| Compound | Symmetry | Case | Functional | Result |
|---|---|---|---|---|
| Sc7AlN8 | P4/mmm | - | PBE0 | volume 11.0 Å³ per atom |
| Mo3SnS7Te | P3m1 | - | PBEsol+DMFT | largest lasting moment of a d shell in the paramagnet 0.085 μB; largest instantaneous moment of a d shell 1.760 μB; mass enhancement of the quasiparticles 1.025 |
| tetragonal SrClI | P4/nmm | - | revM11 | calculated smallest direct gap 9.677 eV |
| Si2Te3S | Cm | - | r2SCAN+D3(BJ) | hole mass (harmonic mean over directions) 1.358 m_e; highest zone-centre vibration of the computed cell 521.9 cm⁻¹ |
| monoclinic Ru4CN2O | P2/m | - | PBEsol | formation energy 0.52 eV per atom |
| TaNb2Mo3 | Amm2 | - | PET-MAD-S 1.6 (machine-learned potential) | lowest optical phonon at the zone centre (negative if imaginary) 103.7 cm⁻¹ |
| rhombohedral BaCrF6 | R-3m | under 8 GPa | CHGNet 0.3.0 (machine-learned potential) | lowest optical phonon at the zone centre (negative if imaginary) -75.88 cm⁻¹ |
| orthorhombic Sn4N4At3Br | Fmm2 | - | rVV10 | density of states within about 0.4 eV of the Fermi level 0.115 states/eV per atom; shear modulus (Hill average) 20.94 GPa; Young's modulus (Hill average) 53.38 GPa; Poisson's ratio (Hill average) 0.275 |